A (10-10)-oriented surface of Zn6Se5Te (#157) (thickness t = 6.0 Å) was studied in PET-OMAD-S (machine-learned potential), where its surface energy equals 0.4 J/m².
Cd substituting for Bi (site 3 of 4) in Bi4Ta2O11 (P-1) (1 in 8) was studied in DSH, where its computed widest gap near the Fermi level equals 2.416 eV, its computed gap between filled and empty levels equals 1.617 eV, its net spin moment of the cell equals 1 μB and its largest spin moment on one atom equals 0.206 μB.
A neutral In vacancy (12-fold site) in BaPt4In6 (P-6m2) (33-atom cell) was studied in HSE06, where its density of states within about 0.4 eV of the Fermi level equals 0.336 states/eV per atom.
Within mBEEF, a (10-11)-oriented surface of La4ZnAl2 (#166) (thickness t = 8.9 Å) is found to have a density of states within about 0.2 eV of the Fermi level of 0.848 states/eV per atom.
Within vdW-DF-cx, ordered Ga0.625Al0.375Sb (#38) is found to have a computed widest gap near the Fermi level of 0.514 eV and a computed gap between filled and empty levels of 0.514 eV.
Substitutional Ga on the Pt site in PtPd2Al (#140) (substituted fraction x = 1/8) was studied in r²SCAN+rVV10, where its substitution energy equals -0.6 eV.
Within mBEEF, AgZn2Ga (P4/mmm) (remark: doubtful) is found to have a mean Fermi velocity of 10.69 10⁵ m/s.
A (1 1 0)-oriented surface of L10 PtHg (thickness t = 16.8 Å) was studied in WC (remark: doubtful), where its density of states within about 0.2 eV of the Fermi level equals 0.345 states/eV per atom.